First-principles data

1T-HfSe2
functional: r²SCAN+D4
κph,a (300 K, r2SCAN BTE): 11.47 W m⁻¹ K⁻¹
κL along b at room temperature (r2SCAN, phonon BTE): 11.47 W m⁻¹ K⁻¹
lattice thermal conductivity along [001] at room temperature obtained by solving the BTE with r2SCAN force constants: 1.53 W m⁻¹ K⁻¹
four-phonon scattering fraction for heat-carrying modes at room temperature from the Boltzmann transport equation with r2SCAN: 6.5 %
r2SCAN BTE mean free path Λ50 at 50% thermal conductivity accumulation at room temperature: 70.1 nm
average LTC at room temperature excluding isotope scattering, from r2SCAN Boltzmann transport calculations: 8.22 W m⁻¹ K⁻¹